r2SCAN predicts that Sb-site-doped GaSb (F-43m) with 2.7×10²⁰ C atoms per cm³ (1.56% of that sublattice) (periodic array of neutral dopants, at the undoped r2SCAN+rVV10 lattice, site symmetry -43m) (remark: not checked against measurements) has a mean nearest-neighbor distance of C of 2.077 Å, a displacement of C from the lattice site of 0.00 Å and a mean nearest-neighbor distance of the replaced atom in the undoped host of 2.643 Å.